Compound & Symmetry & Case & Theory & Remark & Result \\
\hline
BN & F-43m & N$_{\mathrm{B}}$, spin-1/2 defect with charge +1 in a roughly C_3v configuration & r2SCAN on HSE06 geometries & - & net spin on all the B atoms 0.04 electrons; net spin on all the N atoms 0.96 electrons \\
a free-standing (001) film of 6 cation layers cut from polar orthorhombic (Pca21) Hf0.5Zr0.5O2 & - & polar axis c, Hf and Zr in alternate planes, 1×2 cell, with 2 × (OH⁻ added on the positive face and H⁺ added on the negative face), doped with 2 In for Hf and 1 O vacancy per 53 Å² cell, dopants in the outermost cation layer at the polarization's positive face & r2SCAN on r2SCAN+rVV10 geometries & not checked against measurements; includes a lasting rearrangement of the host & solution energy (taking up bixbyite In2O3 and giving off monoclinic HfO2) 0.007 eV per In \\
amorphous mixed oxide of indium, gallium and zinc in the atomic proportions 2:1:2 & - & metal with a share of the trapped electrons at interstitial H (charge -1; with two electrons trapped on metals) & DFT-r2SCAN & such values missed their lab check; a learned potential made the glass; some sites may ionize in a larger cell; most sites include a lasting rearrangement of the glass; most sites are probably less stable than at charge +1 & size of the quadrupole coupling C_Q of ⁷¹Ga (mean over 4 sites where that is Ga) 15.2 MHz; size of the quadrupole coupling C_Q of ⁷¹Ga (lowest of 4 sites where that is Ga) 8.7 MHz; size of the quadrupole coupling C_Q of ⁷¹Ga (highest of 4 sites where that is Ga) 21.4 MHz; scatter (1σ) of the size of the quadrupole coupling C_Q of ⁷¹Ga (over 4 sites where that is Ga) 6.3 MHz \\
HfN & Fm-3m & Os$_{\mathrm{N}}$ & PBEsol on r2SCAN geometries & not checked against measurements & solution energy (against bulk Os and N2) 8.77 eV \\
P42/nmc ZrO$_{2}$ containing 6.25 cation% Sc, compensating O vacancies on 1.56% and further uncompensated O vacancies on 3.12% of the O sites & - & no applied stress, one SQS realization with cell contents Zr$_{30}$Sc$_{2}$O$_{61}$ & HSE06 on r2SCAN+rVV10 geometries & not checked against measurements & theoretical band gap (counting any defect levels) 1.92 eV \\
α-quartz SiO2 & P3221 & Ge on Si's site next to interstitial O, in its lowest form at each charge & DFT-HSE06 & not checked against measurements & transition level above valence band (0/-1) 3.88 eV; pressure coefficient of the transition level's height above the valence band (0/-1) -21 meV/GPa; pressure coefficient of the transition level's depth below the conduction band (0/-1) 126 meV/GPa \\
the reaction SiH2Br2* → SiHBr2* + H* on Sc/Si-terminated ScSi(010) (axes c < a < b) & - & - & optB88-vdW//rev-vdW-DF2 & not checked against measurements; an adsorbate has partly split & reaction energy (each species adsorbed separately) 0.66 eV \\
SiMe3Cl adsorbed on bare 4H-SiC(11-20) & - & non-dissociative adsorption, θ = 0.93 nm⁻² & r2SCAN+rVV10 & at best metastable, as a reacted form is lower in r2SCAN+rVV10 & shortest bond from adsorbate Cl to surface Si 2.36 Å; largest change in Si-Cl bond length on adsorption 0.094 Å; largest change in Si-C bond length on adsorption -0.013 Å \\
CrF3(01-12) at its fivefold site & - & top Cr atom (originally bonded to 5 F) carrying 3 Cl (the surface has 3 F fewer), 1.27 nm² cell & r2SCAN+rVV10 & a state may be metastable & Bader charge of the Cr atom 1.89 e; total Bader charge of the ligands -1.65 e; outward displacement of the Cr atom 0.24 Å; length of the Cr atom's shortest bond to the surface 1.89 Å; number of the Cr atom's remaining bonds to the surface 3 \\
reaction Co(EtCp)2* → Co(cyclo[C(CHCH3)CHCHCHCH])(EtCp)* + H* on Si-terminated CoSi2(111) precovered with 5.4 Cl per nm² & - & periodic surface cell of 1.49 square nanometres & rev-vdW-DF2 & this method missed its lab check on clean surfaces' barriers & energy of the transition state relative to the gas-phase reactant -1.38 eV; energy of the transition state less that on the clean surface, both relative to the gas -0.83 eV \\
amorphous mixed oxide of indium, gallium and zinc in the atomic proportions 1:4:1 & - & Ga atom (bonded to 5 O at 1.86 to 2.04 Å) (the lower in coupling of 2 such), sample 4, generated by quenching, no defect introduced & r2SCAN with semicore states & such values missed their lab check; a learned potential made the glass & quadrupole coupling C_Q of ⁷¹Ga -21.7 MHz \\
Si dangling bond (backed by three O) with added O near the interface of SiO2 on Si0.75Ge0.25(110) strained to Si & - & distance from interface 2 into the amorphous SiO$_{2}$: 4.3 Å & DFT-HSE06 & one site in one model; one charge is only metastable; a lower structure may be missing; this method missed its lab check & transition level above valence band of Si0.75Ge0.25 (0/-1) -0.27 eV \\
Al$_{3}$Ta & I4/mmm & D0₂₂, uniaxial tension along [111], other stresses relaxed & DFT-r2SCAN & this method missed its lab check; in r2SCAN an instability sets in before the peak & ideal tensile strength (first peak of the true stress) 23.1 GPa; ratio of the ideal strength to the Young's modulus 0.082 \\
Ca adatom on a free-standing GaS monolayer containing a single top-layer S vacancy & - & - & RPBE on r2SCAN+rVV10 geometries & not checked against measurements & barrier to pass through the sheet from where it lands (from above) 2.15 eV; barrier to pass through the sheet from where it lands (from below) 2.06 eV \\
Ge-doped SrZrO$_{3}$ perovskite (1 Ge replacing Zr per 8 f.u.) & - & P-1, cell relaxed at zero pressure, pseudocubic frame with a ≤ b ≤ c & DFT-PBEsol & the same calculation in PBEsol on the r2SCAN+rVV10 structure missed its lab check & optical permittivity along a 4.64; optical permittivity along b 4.65; optical permittivity along c 4.66 \\
TiTaN2 & I41/amd & Pd on Ta's site, an ordered alloy & DFT-r2SCAN & not checked against measurements & solution energy (against bulk Pd and bulk Ta) 3.08 eV \\